Calculated properties

- B5N4Sb (Imm2): PBEsol average DOS within approximately ±0.2 eV of the Fermi level 0.182 states/eV per atom
- HfMoGe (Pnma, No. 62), under uniaxial strain of +0.5% in the [010] direction: HISS computed bandgap energy 0.00 eV
- WRuCoNi (Pmmm, No. 47): HSE06 (remark: doubtful) bulk modulus B 263 GPa
- CsLaSe2O8 (P-3m1): PBEsol effective mass of electrons 0.80 m₀
- Ta2SiP3 (P-4m2, No. 115): HSE06 (remark: doubtful: it includes the strain energy of another functional's geometry) enthalpy of formation -0.69 eV atom⁻¹
- SrAg2SiS4 (I222, No. 23): r²SCAN polycrystalline transverse sound velocity 2.127 km/s, Debye temperature (elastic) 253.5 K
- NiPt2 (I4/mmm, No. 139): HSE06 cell volume per atom 14.1 Å³/atom
- Tl2O6BrCl (R3m, No. 160): DD-RSH-CAM computed bandgap energy 6.80 eV
- Ga2Al5As2Sb5 (R3m), +2.4% uniaxial strain along [0001], other dimensions held: r²SCAN (remark: without LO-TO splitting) highest-frequency Γ mode without LO–TO splitting 347 cm^-1
- methane (I-43m, No. 217): PBEsol+D3(BJ) cell volume per atom 9.1 Å³/atom
- AcZn2PN4 (I-42m, No. 121): PET-MAD-S 1.6+D3(BJ) (machine-learned potential) (remark: without LO-TO splitting) highest-frequency Γ mode without LO–TO splitting 889 cm^-1
- FeAlH6 (R-3, No. 148): LDA (remark: doubtful: it includes the strain energy of another functional's geometry) enthalpy of formation 0.04 eV atom⁻¹
- CdHgS2 (C2, No. 5): r2SCAN+D3(BJ) cell volume per atom 22.1 Å³/atom
- HgSbP (P3m1): rVV10 softest optical mode frequency at q = 0 (negative if unstable) 19.87 cm^-1
- ZnCd2Al2S6 (P1, No. 1): r²SCAN static dielectric constant 8.1
- enargite (Cu3AsS4), -0.5% (100) biaxial strain: MACE-MPA-0 (machine-learned potential) strain energy 0.326 meV atom⁻¹, mean in-plane stress σ∥ (positive = tensile) -0.560 GPa
- CaVMnP2 (I-4m2): PBEsol bulk modulus B 77 GPa
- LaZrCo2Sn2 (P-3m1): PBEsol bulk modulus B 100 GPa
- In4GaSb5 (R3m, No. 160): PBEsol softest optical mode frequency at q = 0 (negative if unstable) 25.19 cm^-1, lattice thermal conductivity (κxx + κyy + κzz)/3 at 300 K 9.292 W/(m·K), basal-plane (⊥ c) lattice thermal conductivity at T = 300 K 9.654 W/(m·K), mean phonon thermal conductivity κph at 300 K, excluding phonon-isotope scattering 9.347 W/(m·K)
- YScSb (P4/nmm): LDA cell volume per atom 24.0 Å³/atom
- PtAgCu (I4mm, No. 107): PET-OMAD-S (machine-learned potential) enthalpy of formation -0.02 eV atom⁻¹
- Zn6In2N (Fm-3m, No. 225): r²SCAN crystallographic density Dx 7.482 g/cm³, mean nearest-neighbor separation 2.357 Å, cell length a 8.265 Å, mean radius of the first coordination shell around the zinc site 2.194 Å
- CsLiS (P-6m2, No. 187): LDA computed minimum vertical band gap 2.321 eV
- AuAgSn (P4/nmm, No. 129): HSE06 average DOS within approximately ±0.2 eV of the Fermi level 0.284 states/eV per atom